r2SCAN-L predicts that a (0001) slab of Rh3 Ta1 (space group R-3m) (17.7 Å film) has a density of states within about 0.2 eV of the Fermi level of 0.820 states/eV per atom.